Computed values

## Ra2MgF6 (space group I4/mmm)
HSE12 results
calculated minimum vertical band gap: 9.155 eV

## Cs2TeCl4Br2 (space group I4/mmm), (100) surface, 7.5 Å film
PBEsol results
calculated minimum vertical band gap: 2.744 eV

## tungsten molybdenum sulfide (WMoS4) (space group Cmm2), ultrathin sheet, 2 layers
HSEsol results
calculated minimum vertical band gap: 2.181 eV
experiment: bulk Mo0.5W0.5S2 (alloy, P63/mmc): smallest direct gap 1.86 eV (300 K, A exciton transition energy, exciton binding not added)

## LuHOSe (010) surface (space group P21/m), 7.8 Å film
HSE06 results
calculated minimum vertical band gap: 3.828 eV

## In2B2PAs3 (space group Cm), (010) surface, 9.3 Å film
r²SCAN results
calculated minimum vertical band gap: 0.742 eV

## In2Al2PSb3 (space group Cm), (010) surface, 4.4 Å film
HSEsol results
calculated minimum vertical band gap: 2.188 eV

## Ga2AlN2P (space group Imm2), (100) surface, 10.2 Å film
HISS results
calculated minimum vertical band gap: 3.213 eV

## GaBNP (space group P3m1)
HSE06 results
calculated minimum vertical band gap: 1.375 eV